Simulation summary

Formula & Space group & Functional & Result \\
\hline
L12 Mg3In & - & GGA-PBEsol & Allen–Dynes logarithmic average frequency 13.2 meV; clean-limit London penetration depth 29 nm; clean-limit coherence length 9185 nm; λ × mean-squared phonon energy 117 meV² \\
Sr-Hg compound SrHg & Pm-3m, cubic & GGA-PBEsol & Allen–Dynes logarithmic average frequency 6.7 meV; λ × mean-squared phonon energy 25 meV² \\
ZrNb6 & I4/mmm & GGA-PBEsol & Allen–Dynes logarithmic average frequency 11.5 meV; clean-limit London penetration depth 49 nm; clean-limit coherence length 9 nm; superconducting gap variation over the Fermi surface 19 %; λ × mean-squared phonon energy 378 meV² \\
La-Ga compound La3Ga & Pm-3m, cubic & GGA-PBEsol & Allen–Dynes logarithmic average frequency 6.7 meV; clean-limit London penetration depth 75 nm; clean-limit coherence length 12 nm; superconducting gap variation over the Fermi surface 19 %; λ × mean-squared phonon energy 115 meV²; depairing current density J_d of the defect-free crystal 149 MA/cm² \\
Th-Ag compound Th2Ag & I4/mcm, tetragonal & GGA-PBEsol & Allen–Dynes logarithmic average frequency 7.8 meV; clean-limit London penetration depth 63 nm; clean-limit coherence length 86 nm; superconducting gap variation over the Fermi surface 24 %; λ × mean-squared phonon energy 60 meV² \\
molybdenum technetium boride Mo2TcB2 & P4/mbm, tetragonal & GGA-PBEsol & Allen–Dynes logarithmic average frequency 22.3 meV; clean-limit London penetration depth 48 nm; clean-limit coherence length 21 nm; superconducting gap variation over the Fermi surface 17 %; λ × mean-squared phonon energy 837 meV² \\
La-In-Sn compound LaInSn2 & P4/mmm, tetragonal & GGA-PBEsol & Allen–Dynes logarithmic average frequency 9.6 meV; clean-limit London penetration depth 40 nm; clean-limit coherence length 1036 nm; λ × mean-squared phonon energy 63 meV²; depairing current density J_d of the defect-free crystal 6 MA/cm² \\
MgPb2H & P4/nmm & GGA-PBEsol & Allen–Dynes logarithmic average frequency 6.5 meV; clean-limit London penetration depth 43 nm; clean-limit coherence length 86 nm; superconducting gap variation over the Fermi surface 34 %; λ × mean-squared phonon energy 873 meV² \\
Ba-Rh-Pb-Bi compound BaRhPbBi & Cmcm, orthorhombic & GGA-PBEsol & Allen–Dynes logarithmic average frequency 5.9 meV; clean-limit London penetration depth 77 nm; clean-limit coherence length 577 nm; λ × mean-squared phonon energy 42 meV² \\
Li-Mg compound LiMg3 & Fm-3m, cubic & GGA-PBEsol & Allen–Dynes logarithmic average frequency 19.2 meV; λ × mean-squared phonon energy 146 meV² \\
Li-Mg-Pt-Al compound LiMgPtAl & F-43m, cubic & GGA-PBEsol & Allen–Dynes logarithmic average frequency 17.2 meV; λ × mean-squared phonon energy 207 meV² \\
Nb2GeB2 & P-6m2 & GGA-PBEsol & Allen–Dynes logarithmic average frequency 23.7 meV; clean-limit London penetration depth 48 nm; clean-limit coherence length 2174 nm; λ × mean-squared phonon energy 440 meV² \\
tin phosphide SnP & I4mm, tetragonal & GGA-PBEsol & Allen–Dynes logarithmic average frequency 17.1 meV; λ × mean-squared phonon energy 177 meV² \\
rhodium indium lead selenide Rh3InPbSe2 & R-3m, rhombohedral & GGA-PBEsol & Allen–Dynes logarithmic average frequency 10.5 meV; λ × mean-squared phonon energy 61 meV² \\
Li-Cu-Al compound Li3Cu2Al & P-3m1, trigonal & GGA-PBEsol & Allen–Dynes logarithmic average frequency 16.2 meV; clean-limit London penetration depth 33 nm; clean-limit coherence length 1073 nm; λ × mean-squared phonon energy 284 meV² \\
Pd-Pt-Al compound PdPtAl2 & Fm-3m, cubic & GGA-PBEsol & Allen–Dynes logarithmic average frequency 9.9 meV; clean-limit London penetration depth 32 nm; clean-limit coherence length 369 nm; superconducting gap variation over the Fermi surface 99 %; λ × mean-squared phonon energy 139 meV² \\
Li4H & R-3m & GGA-PBEsol & Allen–Dynes logarithmic average frequency 21.9 meV; clean-limit London penetration depth 47 nm; clean-limit coherence length 256 nm; superconducting gap variation over the Fermi surface 97 %; λ × mean-squared phonon energy 865 meV² \\
Pb2InSnTe4 & R-3m & GGA-PBEsol & Allen–Dynes logarithmic average frequency 7.3 meV; clean-limit London penetration depth 86 nm; clean-limit coherence length 135 nm; superconducting gap variation over the Fermi surface 20 %; λ × mean-squared phonon energy 54 meV² \\
barium palladium silicide BaPdSi & P2_13, cubic & GGA-PBEsol & Allen–Dynes logarithmic average frequency 14.7 meV; λ × mean-squared phonon energy 81 meV² \\
YRhSn2 & Cmcm & GGA-PBEsol & Allen–Dynes logarithmic average frequency 10.7 meV; clean-limit London penetration depth 66 nm; clean-limit coherence length 731 nm; superconducting gap variation over the Fermi surface 125 %; λ × mean-squared phonon energy 82 meV² \\
LaIrAsO & P4/nmm, tetragonal & GGA-PBEsol & Allen–Dynes logarithmic average frequency 13.5 meV; clean-limit London penetration depth 75 nm; clean-limit coherence length 669 nm; λ × mean-squared phonon energy 157 meV² \\
PtCuBe2 & Fm-3m & GGA-PBEsol & Allen–Dynes logarithmic average frequency 16.4 meV; clean-limit London penetration depth 28 nm; clean-limit coherence length 852 nm; superconducting gap variation over the Fermi surface 31 %; λ × mean-squared phonon energy 415 meV² \\
CaYPd2 & Fm-3m & GGA-PBEsol & Allen–Dynes logarithmic average frequency 10.0 meV; λ × mean-squared phonon energy 37 meV² \\
niobium beryllium germanide Nb2BeGe & P2_1/m, monoclinic & r²SCAN & Allen–Dynes logarithmic average frequency 22.8 meV; electron–phonon coupling constant times mean square phonon energy in r2SCAN 150 meV² \\